| Formula | Case | Method | Remark | Core-level Hf 4f7/2 binding energy (from the vacuum level of the adsorbate-free surface, calibrated to one measured line) [eV] |
|---|---|---|---|---|
| fluorinated monoclinic HfO2(001), with 7.6 bridging F per nm² | surface Hf atom (bonded to 4 O and 2 F, and to F of the adsorbate; 1.0 Å below the adsorbate-free surface's top heavy atom) beside intact adsorbed ClF3, coverage 0.95 per nm² | PBEsol ΔSCF on r2SCAN+rVV10 geometries | its lab check passed, but had no case like this; one of several forms of this termination; the surface is metastable, as it has a lower form; its calibration, in a metal, may not carry over; at best metastable, as a reacted form is lower; less sure for a transition metal in a compound | 22.36 |